{"compound": "Ti4MoC4N", "space_group": "R-3m", "method": "r²SCAN+D3(BJ)+SOC", "near-Fermi-level density of states (DOS, window half-width ≈ 0.4 eV) [states/eV per atom]": 0.317}
{"compound": "PdCu4Sb", "space_group": "F-43m", "system": "neutral N interstitial, 24-atom cell", "method": "DFT-PBEsol", "near-Fermi-level density of states (DOS, window half-width ≈ 0.4 eV) [states/eV per atom]": 0.326}